DFT results

Calculations on V2TaN3 [P6_3mc, hexagonal] with MACE-MPA-0 (machine-learned potential) (remark: doubtful: it relaxed to a cell whose proportions differ from the given one's by over 8%) yield a lowest optical phonon frequency at Γ (imaginary shown as negative) of 25.77 cm⁻¹.
Calculations on Rh3Zn2Sb [P-3m1] with SevenNet-l3i5 (machine-learned potential) (remark: without LO-TO splitting) yield a highest-frequency Γ mode without LO–TO splitting of 173 cm⁻¹.
Calculations on AuCaB [P-6m2, hexagonal] with N12 (remark: without LO-TO splitting) yield a highest-frequency Γ mode without LO–TO splitting of 381 cm⁻¹.
With optB86b-vdW, we obtain for ZnMgPd10 [C2/m, monoclinic] a density of states within about 0.4 eV of the Fermi energy of 1.127 states/eV per atom.
With PBEsol, we obtain for SrBaTi2N4 [P4mm] (remark: without LO-TO splitting) a highest-frequency Γ mode without LO–TO splitting of 797 cm⁻¹.
With r²SCAN+D3(BJ), we obtain for strontium orthogermanate [P2_1/c, monoclinic] (remark: without LO-TO splitting) a highest-frequency Γ mode without LO–TO splitting of 806 cm⁻¹.
Calculations on ZnIr2Zr [P4/mmm, tetragonal] with vdW-DF3-opt1 yield an enthalpy of formation of -0.7 eV per atom.
Calculations on ZrLi2KCsSe4 [P2, monoclinic] (-3% strain applied along the [100] axis) with PBEsol yield an average volume per atom of 29 Å³/atom.
With PBEsol, we obtain for WTiNbSi6 [P2, monoclinic] an enthalpy of formation of -0.6 eV per atom.
Calculations on W3Te [Pm-3n] with r²SCAN yield an average volume per atom of 17 Å³/atom.
With TM, we obtain for GaIn2NaI4 [P2/m, monoclinic] (+1.5% uniaxial deformation along [001], cell otherwise fixed) an E_strained − E_unstrained of 0.761 meV per atom and a uniaxial stress (+ tensile, − compressive) of 0.451 GPa.
With mBEEF, we obtain for Al2AuPt2Ru [P-4m2, tetragonal] an average volume per atom of 17 Å³/atom.